First-principles data

Q: What does optB88-vdW//rev-vdW-DF2 give for BH2 adsorbed on Ru(0001) (remark: the same calculation in rev-vdW-DF2 missed its lab check)?
A: The reaction energy of formation from gaseous BH$_{3}$ and gaseous H$_{2}$ is -2.09 eV.

Q: What does DFT-r2SCAN give for one added water molecule (whole or as two hydroxyls) in amorphous In-Ga-Zn oxide (In:Ga:Zn = 1:4:1) (at a site beside a void where it rests at charge 0 as a whole molecule, with O bonded to In at 2.24 Å, Fermi level at the conduction band minimum, against water vapour) (remark: a learned potential made the glass; not checked against measurements, and a related check on crystals missed; without dispersion; one site in one model)?
A: The energy required to form the defect in charge state 0 is -0.57 eV.

Task: estimate the rev-vdW-DF2 result for SiHOCH(CH2N(CH3)2)(CH3) adsorbed on Ni-terminated δ-Ni2Si(100) (axes b < a < c) (remark: this method missed its lab check).
Answer: ΔE$_{form}$ against gas-phase CH$_{4}$, NH$_{3}$, H$_{2}$O, SiH$_{4}$ and H$_{2}$ 1.53 eV

Task: estimate the rev-vdW-DF2 result for SiF on the (321) surface of molybdenum (remark: this method missed its lab check).
Answer: E$_{form}$ (ref. HF(g), SiH$_{4}$(g), H$_{2}$(g)) -3.01 eV